1. Si4O5N2/Si(001) stack, O atom (bonded to 2 Si at 1.63 to 1.65 Å with an angle of 168°; 5.4 Å from the defect's centre; 0.5 Å into the amorphous Si4O5N2 from the interface) at an N vacancy (charge -1; 1.6 Å into the amorphous Si4O5N2 from the interface) in a stack: hybrid DFT (HSE06) (remark: one small model of the interface) intrinsic-atomic-orbital (IAO) charge of O (ground state) -0.88 e
2. amorphous InGaZn4O7 capped with amorphous Al2O3, O atom (bonded to 2 Al at 1.77 to 1.82 Å and 1 In at 2.32 Å; bonded to the added In; 1.8 Å into the amorphous Al2O3 from the interface) at In on Al's site (charge 0; 2.1 Å into the amorphous Al2O3 from the interface) in a stack: hybrid DFT (HSE06) (remark: one small model of the interface) intrinsic-atomic-orbital (IAO) charge of O (ground state) -0.91 e
3. amorphous SiO2 capped with amorphous HfO2, O atom (bonded to 1 H at 1.01 Å, 1 Si at 1.65 Å and 1 Hf at 2.24 Å; bonded to the added H; 0.2 Å into the amorphous HfO2 from the interface) at interstitial H (charge +1; 0.1 Å into the amorphous SiO2 from the interface) in a stack: hybrid DFT (HSE06) (remark: one small model of the interface) intrinsic-atomic-orbital (IAO) charge of O (ground state) -0.80 e
4. Al2O3 on Si(001), O atom (bonded to 3 Al at 1.87 to 1.90 Å; 5.0 Å from the defect's centre; 4.5 Å into the amorphous Al2O3 from the other interface) at an O vacancy (charge +2; 6.7 Å into the amorphous Al2O3 from the interface) in a stack: hybrid DFT (HSE06) (remark: one small model of the interface; includes a wider rearrangement of the stack; atoms move off their sites) intrinsic-atomic-orbital (IAO) charge of O (ground state) -0.88 e
5. amorphous SiO2 capped with amorphous ZrO2, O atom (bonded to 3 Zr at 2.00 to 2.24 Å; 3.5 Å from the defect's centre; 4.4 Å into the amorphous ZrO2 from the interface) at interstitial H (charge -1; 3.1 Å into the amorphous ZrO2 from the interface) in a stack: hybrid DFT (HSE06) (remark: one small model of the interface) intrinsic-atomic-orbital (IAO) charge of O (ground state) -0.74 e
6. GeO2/Ge(001) system with nitrogen incorporation, O atom (bonded to 1 P at 1.60 Å and 1 Ge at 1.75 Å with an angle of 141°; bonded to the added P; 3.5 Å into the amorphous GeO2 from the interface) at a Ge dangling bond (backed by three O) with P in place of the Ge (charge 0; 5.1 Å into the amorphous GeO2 from the interface) in a stack: hybrid DFT (HSE06) (remark: one small model of the interface) intrinsic-atomic-orbital (IAO) charge of O (ground state) -0.83 e
7. amorphous Al2O3 capped with amorphous ZrO2, O atom (bonded to 1 H at 0.97 Å and 3 Zr at 2.17 to 2.66 Å; bonded to the added H; 2.0 Å into the amorphous ZrO2 from the interface) at interstitial H (charge +1; 2.4 Å into the amorphous ZrO2 from the interface) in a stack: hybrid DFT (HSE06) (remark: one small model of the interface) intrinsic-atomic-orbital (IAO) charge of O (ground state) -0.80 e
8. (001)Si/SiO2 structure (model no. 3), O atom (bonded to 2 Si at 1.62 to 1.64 Å with an angle of 146°; 4.3 Å from the defect's centre; 0.5 Å into the amorphous SiO2 from the interface) at a Si vacancy with added 2 H (charge -1; spin moment 1 μB; 3.4 Å into the Si from the interface) in a stack: hybrid DFT (HSE06) (remark: one small model of the interface) intrinsic-atomic-orbital (IAO) charge of O (ground state) -0.90 e
9. HfO2/SiO2 on a (001)-oriented silicon substrate, added O atom (bonded to 2 Si at 1.61 Å with an angle of 166°; 6.5 Å into the Si from the Si/SiO2 interface at the channel's upper face) at interstitial O (charge 0; 6.5 Å into the Si from the Si/SiO2 interface at the channel's upper face) in a stack: hybrid DFT (HSE06) (remark: one small model of the interface) intrinsic-atomic-orbital (IAO) charge of O (ground state) -0.92 e
10. amorphous InGa3Zn2O8 capped with amorphous HfO2, O atom (bonded to 2 Ga at 1.89 to 1.96 Å, 1 In at 2.14 Å and 1 Zn at 2.22 Å; 3.6 Å from the defect's centre; 2.6 Å into the amorphous InGa3Zn2O8 from the interface) at an O vacancy with 2 N in place of 2 O beside it (charge +6; 0.5 Å into the amorphous InGa3Zn2O8 from the interface) in a stack: hybrid DFT (HSE06) (remark: one small model of the interface; includes a wider rearrangement of the stack; an unsure alignment; atoms move off their sites; the defect has rebonded away from its first site) intrinsic-atomic-orbital (IAO) charge of O (ground state) -0.84 e
11. a-SiO2 on a-InGaZnO4 (model 2), O atom (bonded to 1 H at 0.96 Å, 1 Ga at 2.05 Å and 1 In at 2.07 Å; bonded to the added H; 0.9 Å into the amorphous InGaZnO4 from the interface) at interstitial H (charge +1; 0.6 Å into the amorphous InGaZnO4 from the interface) in a stack: hybrid DFT (HSE06) (remark: one small model of the interface; atoms move off their sites) intrinsic-atomic-orbital (IAO) charge of O (ground state) -0.78 e
12. amorphous HfO2 on single-layer WSe2, O atom (bonded to 3 Hf at 2.03 to 2.18 Å; 2.7 Å from the defect's centre; 6.3 Å into the amorphous HfO2 from the other interface) at interstitial H (charge -1; 6.6 Å into the amorphous HfO2 from the interface) in a stack: HSE06 on HSE06+D3(BJ) geometries (remark: one small model of the interface; includes a wider rearrangement of the stack) intrinsic-atomic-orbital (IAO) charge of O (ground state) -0.78 e